{"formula": "tetragonal Ti4YN5", "sg": "I4/m, #87", "xc": "r²SCAN", "magnetization M [μ_B/atom]": 0.00}
{"formula": "tetragonal Zn3Ni4Mn", "sg": "P4/mmm, #123", "xc": "r²SCAN", "magnetization M [μ_B/atom]": 0.62}
{"formula": "rhombohedral Pt2Se3", "sg": "R-3m, #166", "xc": "r²SCAN", "magnetization M [μ_B/atom]": 0.00}
{"formula": "rhombohedral ordered Mg0.8Hg0.2S", "sg": "R3m, #160", "xc": "HSE", "magnetization M [μ_B/atom]": 0.00}
{"formula": "Y3InSe6", "sg": "Cmc21", "xc": "r²SCAN+rVV10", "magnetization M [μ_B/atom]": 0.00}
{"formula": "Ba2NiWO6", "sg": "Fm-3m", "xc": "HSE", "magnetization M [μ_B/atom]": 0.00}
{"formula": "CuAl31Bi16Sb16", "sg": "C2", "xc": "r²SCAN+rVV10", "magnetization M [μ_B/atom]": 0.00}
{"formula": "tetragonal CdCsP", "sg": "P4/nmm, #129", "xc": "r²SCAN", "magnetization M [μ_B/atom]": 0.00}
{"formula": "orthorhombic ordered ZnSn0.5Ge0.5N2", "sg": "Pmn2_1, #31", "xc": "r²SCAN", "magnetization M [μ_B/atom]": 0.00}
{"formula": "trigonal Co2CrTi3", "sg": "P-3m1, #164", "xc": "r²SCAN+rVV10", "remark": "the magnetic order is undecided", "magnetization M [μ_B/atom]": 0.25}
{"formula": "Zr2CN", "sg": "P4/mmm", "xc": "r²SCAN", "magnetization M [μ_B/atom]": 0.00}
{"formula": "orthorhombic Cu2PSe3", "sg": "Imm2, #44", "xc": "r²SCAN+rVV10", "magnetization M [μ_B/atom]": 0.00}